Simulation summary

At the r2SCAN level, tetragonal Sc5RuCu4 (No. 123) shows a Sc 3d electron count per atom (filled states) of 1.9, a Sc 3d-band center vs. EF (occupied states) of -1.95 eV, a Ru 4d electron count per atom (filled states) of 7.6, a Ru 4d-band center vs. EF (occupied states) of -2.05 eV, a Cu 3d electron count per atom (filled states) of 9.7 and a Cu 3d-band center vs. EF (occupied states) of -3.37 eV.
At the r2SCAN level, monoclinic Y4Ta2Al3C3 (No. 15) shows an Y 4d electron count per atom (filled states) of 2.0, an Y 4d-band center vs. EF (occupied states) of -2.31 eV, a Ta 5d electron count per atom (filled states) of 3.7, a Ta 5d-band center vs. EF (occupied states) of -2.77 eV, an Al 3p electron count per atom (filled states) of 2.3 and an Al 3p-band center vs. EF (occupied states) of -2.23 eV.
At the r2SCAN level, tetragonal La2Rh3IrP4 (No. 115) shows a La 5d electron count per atom (filled states) of 2.3, a La 5d-band center vs. EF (occupied states) of -3.15 eV, a La 4f electron count per atom (filled states) of 0.2, a La 4f-band center vs. EF (occupied states) of -2.20 eV, a Rh 4d electron count per atom (filled states) of 8.2 and a Rh 4d-band center vs. EF (occupied states) of -3.40 eV.
According to r²SCAN+rVV10, monoclinic AgMg3Cl8 (No. 12) has an Ag 4d electron count per atom (filled states) of 9.5, a silver 4d band centre (filled states only, valence band top at zero) of -3.30 eV, a Cl 3p electron count per atom (filled states) of 5.7 and a chlorine 3p band centre (filled states only, valence band top at zero) of -2.44 eV.
According to r2SCAN, tetragonal NiIr3 (No. 123) has a Ni 3d electron count per atom (filled states) of 8.7, a Ni 3d-band center vs. EF (occupied states) of -2.03 eV, an Ir 5d electron count per atom (filled states) of 7.9 and an Ir 5d-band center vs. EF (occupied states) of -3.84 eV.
According to r2SCAN, tetragonal MgCoSn (No. 129) has a Co 3d electron count per atom (filled states) of 8.1, a Co 3d-band center vs. EF (occupied states) of -1.77 eV, a Sn 5s electron count per atom (filled states) of 1.6, a Sn 5s-band center vs. EF (occupied states) of -7.79 eV, a Sn 5p electron count per atom (filled states) of 3.5 and a Sn 5p-band center vs. EF (occupied states) of -2.97 eV.
At the r2SCAN level, YSc2Ga4 (Immm) shows a Ga 4p electron count per atom (filled states) of 2.5 and a Ga 4p-band center vs. EF (occupied states) of -2.49 eV.
According to r²SCAN+rVV10, AgAu2GeSe4 (I222) has an Ag 4d electron count per atom (filled states) of 9.8, an Ag 4d-band center vs. EF (occupied states) of -3.43 eV, an Au 5d electron count per atom (filled states) of 9.6, an Au 5d-band center vs. EF (occupied states) of -3.22 eV, a Ge 4s electron count per atom (filled states) of 1.3 and a Ge 4s-band center vs. EF (occupied states) of -9.46 eV.
At the r2SCAN level, L12 Ni3Pt (Pm-3m) shows a Ni 3d electron count per atom (filled states) of 8.8, a Ni 3d-band center vs. EF (occupied states) of -2.23 eV, a Pt 5d electron count per atom (filled states) of 9.1 and a Pt 5d-band center vs. EF (occupied states) of -3.99 eV.
According to r2SCAN, rhombohedral Ni4Zn3In (No. 166) has a Ni 3d electron count per atom (filled states) of 9.0, a Ni 3d-band center vs. EF (occupied states) of -1.77 eV, a Zn 3d electron count per atom (filled states) of 10, a Zn 3d-band center vs. EF (occupied states) of -7.43 eV, an In 5s electron count per atom (filled states) of 1.3 and an In 5s-band center vs. EF (occupied states) of -6.87 eV.
According to r2SCAN, orthorhombic CaAu4In (No. 65) has an Au 5d electron count per atom (filled states) of 9.8, an Au 5d-band center vs. EF (occupied states) of -4.50 eV, an In 5s electron count per atom (filled states) of 1.4, an In 5s-band center vs. EF (occupied states) of -5.90 eV, an In 5p electron count per atom (filled states) of 2.5 and an In 5p-band center vs. EF (occupied states) of -3.63 eV.
According to r2SCAN, orthorhombic Mg2Au8Zn (No. 71) has an Au 5d electron count per atom (filled states) of 9.8, an Au 5d-band center vs. EF (occupied states) of -4.58 eV, a Zn 3d electron count per atom (filled states) of 10 and a Zn 3d-band center vs. EF (occupied states) of -7.68 eV.
According to r2SCAN, hexagonal Mg3PtAu2Ga3 (No. 189) has a Ga 4p electron count per atom (filled states) of 2.7 and a Ga 4p-band center vs. EF (occupied states) of -3.49 eV.
According to r2SCAN, monoclinic PdPt5Cu6 (No. 10) has a Pd 4d electron count per atom (filled states) of 9.4, a Pd 4d-band center vs. EF (occupied states) of -2.62 eV, a Pt 5d electron count per atom (filled states) of 9.2, a Pt 5d-band center vs. EF (occupied states) of -2.96 eV, a Cu 3d electron count per atom (filled states) of 9.7 and a Cu 3d-band center vs. EF (occupied states) of -2.30 eV.
At the r2SCAN level, YAgHg2F8 (I422) shows an Ag 4d electron count per atom (filled states) of 10, a silver 4d band centre (filled states only, valence band top at zero) of -0.41 eV, an Y 4d electron count per atom (filled states) of 0.9, an yttrium 4d band centre (filled states only, valence band top at zero) of -4.71 eV, a Hg 5d electron count per atom (filled states) of 9.9 and a mercury 5d band centre (filled states only, valence band top at zero) of -5.24 eV.
According to r²SCAN+rVV10, monoclinic Rb3U2ZrSe6 (No. 12) has a Rb 4p electron count per atom (filled states) of 6.0, a Rb 4p-band center vs. EF (occupied states) of -12.61 eV, a U 6d electron count per atom (filled states) of 2.1, a U 5f electron count per atom (filled states) of 3.1, a U 5f-band center vs. EF (occupied states) of -0.73 eV and a Zr 4d electron count per atom (filled states) of 2.7.
According to r2SCAN, GdMgGa (P-62m) has a Ga 4p electron count per atom (filled states) of 3.0 and a Ga 4p-band center vs. EF (occupied states) of -1.85 eV.
At the r2SCAN level, orthorhombic GaPu3S6 (No. 36) shows a Ga 4s electron count per atom (filled states) of 0.9, a gallium 4s band centre (filled states only, valence band top at zero) of -8.44 eV, a Ga 4p electron count per atom (filled states) of 1.6, a Pu 6d electron count per atom (filled states) of 1.9, a Pu 5f electron count per atom (filled states) of 5.3 and a plutonium 5f band centre (filled states only, valence band top at zero) of -0.79 eV.
At the r2SCAN level, LaAg3Ti4O12 (Im-3) shows an Ag 4d electron count per atom (filled states) of 9.5, an Ag 4d-band center vs. EF (occupied states) of -3.17 eV, a La 5d electron count per atom (filled states) of 1.1, a La 5d-band center vs. EF (occupied states) of -4.07 eV, a La 4f electron count per atom (filled states) of 0.2 and a La 4f-band center vs. EF (occupied states) of -2.90 eV.
According to r²SCAN+rVV10, monoclinic C13H15BrO3 (No. 4) has a C 2p electron count per atom (filled states) of 2.7, a carbon 2p band centre (filled states only, valence band top at zero) of -5.30 eV, a H 1s electron count per atom (filled states) of 0.6, a hydrogen 1s band centre (filled states only, valence band top at zero) of -5.52 eV, an O 2p electron count per atom (filled states) of 4.4 and an oxygen 2p band centre (filled states only, valence band top at zero) of -5.15 eV.
According to r²SCAN+U, monoclinic BaFePoO6 (No. 5) has a Ba 5p electron count per atom (filled states) of 5.9, a barium 5p band centre (filled states only, valence band top at zero) of -10.44 eV, a Fe 3d electron count per atom (filled states) of 5.6, an iron 3d band centre (filled states only, valence band top at zero) of -5.65 eV, a Po 6p electron count per atom (filled states) of 1.3 and a polonium 6p band centre (filled states only, valence band top at zero) of -4.83 eV.
According to r2SCAN, monoclinic CmS2 (No. 14) has an occupation number n_6d per Cm atom of 1.9, an occupation number n_5f per Cm atom of 7.1, a centroid of the occupied Cm 5f PDOS (VBM set to zero) of -3.00 eV, a S 3p electron count per atom (filled states) of 4.5 and a sulfur 3p band centre (filled states only, valence band top at zero) of -3.00 eV.
At the r²SCAN+U level, triclinic VO2 (No. 2) shows a V 3d electron count per atom (filled states) of 2.9, a vanadium 3d band centre (filled states only, valence band top at zero) of -3.70 eV, an O 2p electron count per atom (filled states) of 4.9 and an oxygen 2p band centre (filled states only, valence band top at zero) of -4.07 eV.
At the r²SCAN+U level, Cr3TeO8 (P63mc) shows an O 2p electron count per atom (filled states) of 4.9 and an oxygen 2p band centre (filled states only, valence band top at zero) of -3.64 eV.